Calculated properties

## rhombohedral Cs₂K₂CdP₂ [R3̄m], (112̄0) surface, 5.8 Å film
r2SCAN results
electron affinity: 1.21 eV